{"compound": "substrate-free HfO2 film with a thickness of 8 cation layers, cut parallel to the (111) plane of the polar Pca21 crystal", "system": "polar axis c, with 4 H2O taken up on each face and 1 × (H⁺ taken off on the positive face and H⁺ added on the negative face) per 45 Å² cell", "method": "r2SCAN+rVV10", "remark": "not checked against measurements", "average nearest-neighbour bond length in cation plane 7 starting from the polarisation's positive face [Å]": 2.130, "average nearest-neighbour bond length in cation plane 8 starting from the polarisation's positive face [Å]": 2.131}